Calculated properties

Ge4Se2Sn3Te5 (Cm), Al_Sn (site 2 of 3), 1 out of 9
functional: r2SCAN meta-GGA
remark: doubtful: it includes the strain energy of another functional's geometry
substitution energy E_sub: 0.2 eV

nevskite (BiSe) (P-3m1), Ta substituting for Bi (site 1 of 3), 1 in 18
functional: DFT-LDA
remark: doubtful: it includes the strain energy of another functional's geometry
substitution energy E_sub: 0.9 eV

lutetium scandium hafnium oxide (LuScHfO5) (Cmc21), vanadium-for-Hf substitution, 1 out of 4
functional: vdW-DF-C09
net spin magnetization integrated over the cell: 1 Bohr magnetons
maximum atom-resolved spin moment: 0.944 Bohr magnetons

BiHO6Se2 (Cc), 2D form, 2-layer stack
functional: HSE06+D3
calculated minimum direct band gap: 4.835 eV